Calculated properties

harmonic transition-state theory on rev-vdW-DF2 predicts that cyclo[CH(CH₂CH₃)CH₂CH₂CH₂CH₂CH₂]* + * → cyclo[C(CH₂CH₃)CH₂CH₂CH₂CH₂CH₂]* + H* over Mo(110) (remark: this method missed its lab check on barriers) has a log10 of the forward rate constant in s⁻¹ (200 °C) of 3.4, a log10 of the forward rate constant in s⁻¹ (300 °C) of 4.9, a log10 of the forward rate constant in s⁻¹ (400 °C) of 6.0, a log10 of the backward rate constant in s⁻¹ (300 °C, per site at unit coverages) of 3.8 and a log10 of the reaction probability per collision from the gas (300 °C) of -4.3.